compound & symmetry & case & theory & remark & log10 of the boron solubility (atoms per host atom) at 100 °C \\
\hline
CW & #187 & B interstitial defect, in equilibrium with B$_{2}$H$_{6}$ and H$_{2}$ at 1 bar each, compound phases excluded & r2SCAN meta-GGA & not checked against measurements & -5.8 \\